Calculated properties

Within DFT (r2SCAN), interstitial F in tetragonal PbTiO3 [P4mm, tetragonal] (remark: the guest may have taken a host atom's site) is found to have a r_min(F–Ti), charge state q = +1 of 1.91 angstrom. the gas-phase dissociative ionization e⁻ + Ru(CO)2(PMe3) → Ru(CO)2 + PMe3⁺ + 2 e⁻ was studied in B2GP-PLYP-D3(BJ)//ωB97X-D3(BJ) (remark: not checked against measurements), where its thermodynamic threshold (T = 0 K) equals 9.83 eV. The band of the rock of CH3 bonded to Si (mixed with the antisymmetric Si-C stretch of CH3 bonded to Si; the 4th highest in wavenumber of 4 such; one mode per cell) at the reacting site after the step O-H* + SiMe3Cl → O-SiMe2Cl* + CH4 on α-cristobalite SiO2(101) surface with 4.9 single silanol groups per nm² (1.6 nm² surface cell) was studied in r²SCAN+rVV10 (remark: such values missed their lab check in r2SCAN+rVV10; the product may have lower forms), where its harmonic wavenumber equals 699 1/cm and its harmonic frequency of the deuterated isotopologue (D replacing H) equals 549 1/cm. Within transition-state theory on rev-vdW-DF2//r²SCAN+rVV10, the reaction O-H* + MoO2Br2 → O-MoOBr2(OH)* on a-WO3 with 4.1 OH/nm² (W native oxide model) (cell footprint 1.46 nm², gas pressure set to 10 Pa) (remark: this method missed its lab check on sticking probabilities; a lower path may exist; one patch of a glass that a learned potential made; with estimated vibrations) is found to have a log10 of the forward rate constant from the adsorbed state (s⁻¹) at 250 °C of 7.9. The reaction CF3C2H4SH → C3H4F3S* + H* (by S-H scission, opening one of the surface's Si-N bonds) on amorphous Si3N4 with 4.3 NH2 and 4.3 NH per nm² (1.16 nm² cell) was studied in optB88-vdW//r²SCAN+rVV10 (remark: r2SCAN+rVV10 missed its lab check on barriers; its edge-sharing tetrahedra may be unusually reactive; one patch of a glass that a learned potential made; the slab has a lower form), where its activation barrier from the adsorbed state equals 0.70 eV and its apparent barrier (transition state vs. separated reactants) equals -0.18 eV. the gas-phase dissociation MoCpCl2⁺ → MoCl2⁺ + Cp was studied in ωB97M-V//ωB97X-D3(BJ) (remark: not checked against measurements), where its dissociation energy D_0 equals 5.14 eV. Within BEEF-vdW on rescaled rev-vdW-DF2 geometries, a layer of atomic H on the W(110) surface (15.8 H atoms per nm²) (remark: the same calculation in rev-vdW-DF2 missed its lab check on pure metals) is found to have a mean adsorption energy per H atom (H taken from gaseous ½ H2, negative if exothermic) of -0.51 eV. Within r²SCAN on HSE06 geometries, O-site C in A-type La2O3 (net charge -1, total spin 1/2, O site coordinated by 6 La at 2.73 Å on average, approximate point group D3d) is found to have a sum of C atomic spin populations of 0.79 electrons, a sum of La atomic spin populations of 0.13 electrons and a sum of O atomic spin populations of 0.08 electrons. Within hybrid DFT (HSE06), the N self-interstitial in wurtzite GaN (charge +2, spin 1/2, about C1 symmetry, nucleus: Ga with 4 N at 1.88 to 2.05 Å, 2.7 Å from the atom with the most spin) (remark: the isotropic part lacks core polarization) is found to have an A_iso(⁶⁹Ga) of 62.4 MHz and an anisotropic part (A∥ − a_iso)/2 of the ⁶⁹Ga hyperfine interaction of 20.0 MHz. Within r²SCAN+rVV10, a C atom (in C7H6O; bonded to H and 2 C; one of 5 alike) of reacted benzaldehyde (inserted into a surface Si-Si bond) on Si(100)-(2×1), with one Cl on each dimer atom (coverage 0.85 per nm²) (remark: other products may be lower) is found to have a bond distance R(C–H) of 1.08 angstrom, a d(C–C) of 1.39 angstrom and a height relative to the topmost heavy atom of the surface before adsorption of 2.8 angstrom. Within DFT-LDA, wz-AlN:Mg,Zr with 16.7% Mg and 16.7% Zr as percentages of all cation sites ((0001) film, biaxial strain ε = +3%, one quasi-random cation arrangement in an Al32Mg8Zr8N48 cell) (remark: the same calculation in r2SCAN+rVV10 missed its lab check) is found to have a squared thickness-mode coupling factor k_t² of 41.6 %. AA-stacked bilayer WSe2 (parallel, AbA AbA) (biaxially strained by +4%, stacking written from the bottom layer up, anion sites capitalized) was studied in rev-vdW-DF2 (remark: not checked against measurements; sensitive to the choice of valence shells), where its energy relative to AbA BcB stacking equals 85.52 meV per unit cell and its interlayer separation measured between the facing planes of atoms equals 3.793 angstrom. Within ωB97M-V//ωB97X-D3(BJ), the gas-phase dissociative ionization e⁻ + GaMe2(NMe2) → GaMe2 + NMe2⁺ + 2 e⁻ (remark: not checked against measurements; a ground state's spin is unsure; the ion is taken intact, though it has a lower isomer) is found to have a thermodynamic threshold (T = 0 K) of 12.22 eV. free-standing wz-AlN(11-20) (bulk space group P6_3mc, thickness of 10 cation layers) (1 H2O adsorbed on each surface per 27 Å² cell) was studied in one-shot HSE06 on r²SCAN+rVV10 orbitals and geometries (remark: the same calculation in r2SCAN+rVV10 missed its lab check), where its surface energy (mean of both faces, relative to the crystal and free H2O at 0 K) equals 0.8 J/m² and its reaction energy per H2O taken up by the bare film (negative if exothermic) equals -2.711 eV. Within harmonic transition-state theory on optB88-vdW//rev-vdW-DF2, the reaction CoI* → Co* + I* on Al/Co-terminated CoAl(110) (remark: the same calculation in rev-vdW-DF2 missed its lab check on barriers; the program warned about an electronic state; no saddle, as the path falls straight to the products) is found to have a decadic logarithm of the forward rate coefficient in s⁻¹ at 200 °C of 10.9, a decadic logarithm of the forward rate coefficient in s⁻¹ at 300 °C of 11.1, a decadic logarithm of the forward rate coefficient in s⁻¹ at 400 °C of 11.3 and a log10 of the reverse rate constant in s⁻¹ at 300 °C, per site at unit coverages of 9.1. Hf on Pt's site at the intrinsic stacking fault on (111) in Pt [Fm-3m] was studied in RPBE on r²SCAN geometries (remark: not checked against measurements), where its segregation energy at the site closest to the fault plane (negative = bound) equals -0.116 eV and its minimum segregation energy among sites near the fault, negative if attractive equals -0.116 eV. gaseous Br2⁺ (doublet, cation of: bromine) was studied in ωB97X-D3(BJ), where its bromine–bromine distance equals 2.176 angstrom. Within r²SCAN with a full core hole, an O atom (neighbours In at 2.12 Å (which has 5 O), In at 2.14 Å (5 O), In at 2.20 Å (5 O), Zn at 2.32 Å (5 O)) in amorphous In-Ga-Zn oxide (In:Ga:Zn = 10:1:1) (defect-free, quenched sample 1, 1 eV broadening, energy scale calibrated to ZnO's measured peak) (remark: such values missed their lab check; a learned potential made the glass) is found to have an E_onset (O K-edge, σ = 0.25 Mb) of 531.56 eV, an O K-edge absorption centroid position in the 528–548 eV window of 538.05 eV, a 1st peak energy in O K-XANES (of 2 peaks) of 533.5 eV and an energy of the 2nd of 2 maxima in the oxygen K-edge X-ray absorption spectrum of 536.5 eV. gaseous Si(OH)(OEt) (name: ethoxo(hydroxo)silicon) was studied in binary-encounter-Bethe (BEB) theory on Hartree-Fock orbitals with an ωB97M-V threshold (remark: not checked against measurements), where its electron-impact TICS at 10 eV equals 0.125 Å², its electron-impact TICS at 12 eV equals 0.516 Å², its electron-impact TICS at 15 eV equals 1.39 Å², its electron-impact TICS at 20 eV equals 3.63 Å², its electron-impact TICS at 30 eV equals 7.25 Å² and its electron-impact TICS at 50 eV equals 10.4 Å². Within HSE06 on r²SCAN geometries, a Ga atom (bonded to 6 O; 3.76 Å from the defect) at an O vacancy (charge 0; the missing O was bonded to 4 In; nearest metals In at 1.7 Å, In at 2.1 Å, In at 2.5 Å, In at 2.6 Å and Ga at 3.8 Å) in amorphous InGaO_x (In/Ga = 1/1) (remark: such values missed their lab check; a learned potential made the glass; includes a lasting rearrangement of the glass) is found to have a gallium-71 quadrupolar coupling C_Q of 15.4 MHz. the reaction SiBrCl* → SiCl* + Br* on Si-terminated tetragonal WSi2(112) was studied in harmonic transition-state theory on rev-vdW-DF2 (remark: this method missed its lab check on barriers), where its decadic logarithm of the forward rate coefficient in s⁻¹ at 200 °C equals 10.6, its decadic logarithm of the forward rate coefficient in s⁻¹ at 300 °C equals 10.9, its decadic logarithm of the forward rate coefficient in s⁻¹ at 400 °C equals 11.2 and its log10 of the reverse rate constant in s⁻¹ at 300 °C, per site at unit coverages equals 8.4. the reaction SrI2(g) → SrI(g) + I(g) was studied in CCSD(T)//ωB97X-D3(BJ) (remark: not checked against measurements), where its BDE(0 K) equals 3.61 eV. Pb-substituted polar orthorhombic ZrO2 with Pb on 6.25% of cation sites and 3.12% of the O sites vacant to compensate it (zero stress, one Zr30Pb2O62 special quasirandom structure (SQS)) was studied in DFT-LDA (remark: not checked against measurements), where its lattice constant a equals 5.243 angstrom, its b-axis lattice constant equals 5.006 angstrom and its c-axis length equals 5.066 angstrom. Within ωB97M-V/SMD//B3LYP-D4, the second reaction intermediate for Si–N bond cleavage by HF in the silicon nitride cluster model Si(NHSiH3)(OH)2-NHSiH3 in aqueous solution (3 further explicit waters, etchant at 1 mol/L, associative path; at this point: adduct) is found to have a Si–N(leaving group) Wiberg bond index of 0.39, an IAO partial charge of the central Si of 1.84 e, a leaving N atom charge (IAO) of -0.94 e and a WBI of the newly formed Si–F bond of 0.49.